Simulation summary

Crystal & Space group & System & Functional & Result \\
\hline
monoclinic ordered Ge0.875Si0.125 & P21/m & Sb incorporated on the Si sublattice, 1/4 substitution & HSE & calculated largest eigenvalue gap in the neighborhood of the Fermi level 0.216 eV; calculated energy gap between occupied and unoccupied states 0.000 eV \\
tetragonal ZrTiCu2Si4 & P4mm & neutral Si-on-Cu antisite, 32-atom host supercell & optB88-vdW & electronic density of states near the Fermi level (within about 0.4 eV) 0.268 states/eV per atom \\
monoclinic Hf3Ta4NbC8 & P2/m & Zr incorporated on the Ta sublattice (site 1 of 3), 1/8 substitution & r²SCAN & lattice parameter along the a axis 6.428 Å; lattice constant b 3.208 Å; lattice constant c 9.078 Å; ⟨dNN⟩ (dopant site, 6-fold coordination) 2.286 Å; per-atom volume change ΔV/V0 1.005 % \\
IrCo5Al6 & Cmmm & - & HSE & calculated VBM–CBM gap 0.00 eV \\
cubic Mn3Si & Fm-3m & Na incorporated on the Si sublattice, 1/8 substitution & r²SCAN & electronic density of states near the Fermi level (within about 0.4 eV) 0.660 states/eV per atom; spin polarisation near the Fermi level -27.36 %; total spin moment per cell 70.73 μB; highest spin moment of any atom 3.358 μB \\
tetragonal WMo8 & I4/mmm & neutral W-on-Mo antisite (next to 8 Mo), 27-atom host supercell & r²SCAN & average outward relaxation of the first-neighbor shell around the defect 0.001 Å; largest host-atom relaxation distance 0.001 Å \\
trigonal BiSb5Se3Te6 & P3m1 & neutral Se self-interstitial, vs. pure elements, 45 atoms/cell & r2SCAN+D3(BJ) & formation energy E_f 1.09 eV \\
tetragonal HfO2 & - & (101)-oriented surface, film 8.8 angstroms in thickness & HSE & nearest-neighbor distance averaged over all atoms 2.068 Å; separation of the film's two opposite outermost atomic planes 7.479 Å; minimum distance between any two atoms 2.035 Å \\
monoclinic GaAl3N2P2 & Cm & S incorporated on the N sublattice (next to 3 Al and 1 Ga), 1/8 substitution & PET-OMat-S (machine-learned potential) & ΔE_sub -0.16 eV \\
monoclinic CdZn4SeS3Te & C2 & - & r²SCAN & mean nearest-neighbour (NN) distance of selenium for a coordination number of 4 2.458 Å; mean nearest-neighbour (NN) distance of sulfur for a coordination number of 4 2.397 Å \\
monoclinic Ga2NAs & Pm & neutral vacant As site (site 3 of 3), vs. pure elements, 24 atoms/cell & MACE-MPA-0 (machine-learned potential) & formation energy E_f 1.41 eV \\
Mo4As3P & Pm & - & r²SCAN & electronic density of states near the Fermi level (within about 0.4 eV) 0.591 states/eV per atom; polycrystalline shear modulus in the Voigt-Reuss-Hill approximation 95.09 GPa; Hill-averaged Young's modulus 243.3 GPa; ΔE_mix vs. Pnma MoAs and Pnma MoP 8.229 meV atom⁻¹; polycrystalline Poisson's ratio ν (Hill average) 0.279; polycrystalline P-wave velocity 6.085 km/s \\